{"formula": "OH⁻-mediated Si–O bond breaking with N(CH₃)₄⁺ participation in the SiO₂ model compound Si(OSiH₃)(OH)F-OSiH₃ in water", "case": "microsolvated by 3 additional H2O, c(preassociated etchant) = 1 mol/L, associative path", "xc": "r2SCAN-D4/SMD//B3LYP-D4", "remark": "this method missed its lab check", "ΔG of the reactant complex vs. separated reactants (25 °C) [kJ mol⁻¹]": -36.2, "G(TS1) − ΣG(isolated reactants) at 25 °C (Si–O bond formation and 2 H transfers) [kJ mol⁻¹]": 19.2, "G_rel of the intermediate (adduct, 25 °C, separated reactants as reference) [kJ mol⁻¹]": -25.7, "Gibbs energy of the Si–O cleavage transition state (TS2) at 25 °C measured from the reactants at infinite separation [kJ mol⁻¹]": 0.7, "Gibbs energy ΔG of the post-reactive complex relative to the reactants at infinite separation (25 °C) [kJ mol⁻¹]": -34.8}
{"formula": "OH⁻-mediated Ge–O bond scission in the GeO₂ model cluster Ge(OH)₃-OGe(OH)₃ in water", "case": "4 additional explicit water molecules, 1 M etchant, associative mechanism", "xc": "ωB97M-V/C-PCM//B3LYP-D4", "remark": "this method missed its lab check", "ΔG of the reactant complex vs. separated reactants (25 °C) [kJ mol⁻¹]": -32.3, "Gibbs free energy of the first transition state (Ge-O bond formation and H transfer) relative to the separated reactants at 25 °C [kJ mol⁻¹]": -20.7, "G_rel of the intermediate (adduct, 25 °C, separated reactants as reference) [kJ mol⁻¹]": -45.1, "Gibbs energy of the Ge–O cleavage transition state (TS2) at 25 °C measured from the reactants at infinite separation [kJ mol⁻¹]": -11.6, "Gibbs energy ΔG of the post-reactive complex relative to the reactants at infinite separation (25 °C) [kJ mol⁻¹]": -31.2}
{"formula": "the aqueous cleavage of the Ge-H bond of GeH2(SiH3)-H (a cluster model of SiGe) by HF with H3O⁺", "case": "3 further explicit waters, etchant at 1 mol/L, its parts already together, direct path with no adduct", "xc": "LC-ωPBE-D3(BJ)/SMD//B3LYP-D4", "remark": "this method missed its lab check", "ΔG of the reactant complex vs. separated reactants (25 °C) [kJ mol⁻¹]": 30.0, "free energy change at 25 °C from the separate reactants to the transition state for Ge-F bond making, Ge-H bond breaking and 3 H transfers [kJ mol⁻¹]": 138.5, "Gibbs energy ΔG of the post-reactive complex relative to the reactants at infinite separation (25 °C) [kJ mol⁻¹]": 22.7}
{"formula": "splitting of Si(OSiH₃)₂(OH)–CH₃ (a cluster mimicking low-k organosilica) at the Si–C bond by H₃PO₄ under aqueous conditions", "case": "3 additional explicit water molecules, 1 M etchant, direct pathway without adduct formation", "xc": "PBE0-D3(BJ)/SMD//B3LYP-D4", "remark": "this method missed its lab check", "ΔG of the reactant complex vs. separated reactants (25 °C) [kJ mol⁻¹]": 19.7, "ΔG‡ relative to separated reactants for Si-O bond formation, Si-C bond breaking and 3 H transfers, 25 °C [kJ mol⁻¹]": 182.8, "Gibbs energy ΔG of the post-reactive complex relative to the reactants at infinite separation (25 °C) [kJ mol⁻¹]": -66.6}